Simulation summary

r²SCAN gives an O atom (bonded to 2 Ga and 1 Zn; 2.41 Å from the defect) at interstitial H (charge -1; as H on metal; nearest metals Zn at 1.7 Å, Ga at 1.9 Å, Zn at 2.1 Å, Ga at 2.4 Å and Zn at 2.9 Å) in amorphous In-Ga-Zn oxide (In:Ga:Zn = 1:3:6) (remark: such values missed their lab check; a learned potential made the glass; usually not the lowest form at this charge) a ¹⁷O QCC (C_Q) of 5.32 MHz and a quadrupolar asymmetry parameter η_Q of 0.55.
binary-encounter-Bethe (BEB) theory on G0W0 levels//ωB97X-D3(BJ) gives gaseous IrOBr2 (name: dibromooxoiridium) (remark: not checked against measurements) a total electron impact ionisation cross-section at 10 eV of 0.0691 Å², a total electron impact ionisation cross-section at 12 eV of 0.719 Å², a total electron impact ionisation cross-section at 15 eV of 2.89 Å², a total electron impact ionisation cross-section at 20 eV of 6.58 Å², a total electron impact ionisation cross-section at 30 eV of 11.2 Å² and a total electron impact ionisation cross-section at 50 eV of 14.8 Å².
r²SCAN gives a Ga atom (bonded to 5 O at 1.80 to 2.08 Å) in indium gallium oxide (amorphous, 1 In per 5 Ga) (quenched structure 5, no defects) (remark: such values missed their lab check; a learned potential made the glass) a ⁷¹Ga quadrupole coupling constant (C_Q) of -29.3 MHz and a quadrupolar asymmetry parameter η_Q of 0.14.
PBEsol ΔSCF on r²SCAN+rVV10 geometries predicts that a C atom (bonded to N and 3 C; one of 2 alike) of intact adsorbed W(NtBu)2(NMe2)2 on clean (0001) surface of ruthenium (adsorption density 0.63 nm⁻²) (remark: not checked against measurements; partly dissociated, with a bond stretched by over 18%; at best metastable, as a reacted form is lower) has a core-level C 1s binding-energy shift (relative to C bonded to N and 3 C in gaseous W(NtBu)2(NMe2)2, after adding the adsorbate-free surface's work function) of -0.19 eV.
RPBE gives S diffusion along the coincidence interface of Cu(111) with N-terminated TiN(111) (matched at 4:3 surface cells, rotated by 30°, TiN strained by -2.4% and -2.4%) (remark: the same calculation in r2SCAN missed its lab check; an idealized interface) an E_seg relative to the most stable bulk Cu site (negative = bound) of -0.18 eV.
PBEsol on HSE06 geometries gives a vacancy on the O sublattice complexed with La replacing Zr in zircon-type ZrSiO₄ (charge 0, spin 1/2, about Cs symmetry, nucleus: O with 1 Si at 1.61 Å and 2 Zr at 2.22 to 2.26 Å, 1.61 Å from the atom with the most spin) (remark: this charge is never the stable one) a ¹⁷O isotropic hyperfine coupling constant of -48.7 MHz, an axial component of the ¹⁷O hyperfine tensor, (A∥ − A_iso)/2 of -13.6 MHz, a ¹⁷O C_Q of 3.21 MHz and a net unpaired spin inside the atomic Voronoi polyhedron of 0.088 electrons.
harmonic transition-state theory on RPBE//rev-vdW-DF2 predicts that bond scission in Al(CH₃)₃* to give Al(CH₃)₂* and CH₃* on Mo(110) with a pre-existing (CH₃)₃CN adlayer of density 2.9 nm⁻² (surface cell area 1.75 nm²) (remark: any barrier to entering the layer is left out; may be too fast, as any rise to the separated fragments isn't counted) has a log10 γ (reaction probability per gas-phase collision with the surface, no blocking by the layer, 300 °C) of -22.7.
optB88-vdW//rev-vdW-DF2 gives H2 adsorbed on Si-terminated IrSi(011) (axes b < a < c) precovered with 8.9 Cl per nm² (1.57 nm² cell) (remark: the same calculation in rev-vdW-DF2 missed its lab check on clean surfaces; it binds differently on the clean surface) a change in adsorption energy relative to the clean surface (positive = weaker binding) of 0.06 eV.
HSE06-D3(BJ)//r²SCAN+rVV10 gives the reaction O-H* + ZnEt2 → O-ZnEt* + C2H6 (first ligand exchange) on hydroxylated β-Ga₂O₃(010) bearing 5.8 terminal and 5.8 bridging OH groups per nm² (1.37 nm² supercell) (remark: r2SCAN+rVV10 missed its lab check on barriers) an E_a (from the adsorbed state) of 0.40 eV, a TS energy relative to isolated reactants of -0.52 eV, a reverse barrier from the adsorbed products of 1.90 eV and an overall energy barrier including desorption (largest rise from any state to a subsequent one) of 0.40 eV.
r²SCAN+rVV10//rev-vdW-DF2 gives SiH₃SiH₂SiH₂/CO-covered δ-Ni₂Si(100) (b < a < c, Ni-terminated, 5.7 CO/nm²) (surface cell area 1.05 nm²) (remark: the same calculation in rev-vdW-DF2 missed its lab check on clean surfaces; the layer rearranges into a higher form than its reference, and a lower one may exist) a formation energy (reference species: SiH₄(g), H₂(g)) of -1.67 eV.
HSE06 on r²SCAN geometries predicts that an interstitial Ge in porous organosilicate glass (SiCOH) (methyl:Si ratio 2:3) (energetically preferred site of each cell, arithmetic mean over cells) (remark: not checked against measurements; the glass is a bond-switching model) has a double donor level (+2/+1) above E_v of 2.25 eV and a donor level (+1/0) above E_v of 2.43 eV.
r²SCAN gives an O atom (bonded to 4 Zn; 3.89 Å from the defect) at interstitial H (charge -1; as H on metal; nearest metals Zn at 1.6 Å, Zn at 2.0 Å, Zn at 2.7 Å, Zn at 2.9 Å and Zn at 3.0 Å) in amorphous Ga-Zn oxide (Ga:Zn = 1:2) (remark: not checked against measurements; a learned potential made the glass; usually not the lowest form at this charge; includes a lasting rearrangement of the glass; without the cell's charged background, about 0.2 eV higher per unit of positive charge; with the core hole its sign may differ) an initial-state O 1s core-level shift (CLS) from the mean O binding energy in the defect-free film of -0.17 eV and an initial-state oxygen 1s core-electron binding energy minus that of the same atom without the defect of -0.02 eV.
HSE gives Pd at an interstitial site in CuAu-ordered Ga₀.₅Al₀.₅As in P4̄m2, tetragonal (ordered phase of the alloy) (remark: a lower state may be missing; less sure for a partly filled d or f shell; a charge may not be stable; this method missed its lab check) a donor level (+1/0) above E_v of 0.08 eV and a donor level (+1/0) below E_c of 1.76 eV.
GGA-PBEsol predicts that the band of the bend of NH bonded to Al and Si (one mode per cell) at the reacting site after the step N-H* + SiMe3(NMe2) → N-SiMe3* + HNMe2 on AlN(101̄0) with all Al on-top sites singly occupied by NH₂ and all N on-top sites by H (cell area 0.9 nm²) (remark: not checked against measurements; the product may have lower forms) has an infrared intensity I_⊥ (per cell, field perpendicular to the surface plane) of 37 km/mol.
LAK on r²SCAN geometries predicts that an O atom (bonded to 4 In; 3.46 Å from the defect) at interstitial H (charge -1; as H on metal; nearest metals Zn at 1.8 Å, In at 1.9 Å, In at 2.9 Å, In at 3.3 Å and In at 3.4 Å) in In-Ga-Zn oxide (amorphous, 10:1:1 metal atomic ratio) (remark: such values missed their lab check; a learned potential made the glass; the structure isn't a minimum in HSE06; usually not the lowest form at this charge) has a ¹⁷O QCC (C_Q) of -1.36 MHz.
rev-vdW-DF2 gives Re single atom + V_S(top) + V_S(bottom), same column, in free-standing 1H-NbS₂ monolayer (transition-state structure for through-plane migration across the sheet) a normal distance to the central plane of the 2D layer of 0.52 Å, a Bader charge of Re of -0.21 e, a Hirshfeld atomic spin moment, Re of 0.00 μ_B, a total spin moment of the cell of 0.0 μ_B, a minimum Re–Nb separation of 2.41 Å and a minimum Re–S separation of 2.42 Å.